Compound & System & Functional & Remark & Gallium-71 quadrupolar coupling C_Q [MHz] \\
\hline
InGaZnO$_4$ (amorphous) & Ga atom (bonded to 5 O at 1.84 to 2.11 Å), no defects, quench #2 & LAK on r²SCAN geometries & such values missed their lab check; a learned potential made the glass & -18.5 \\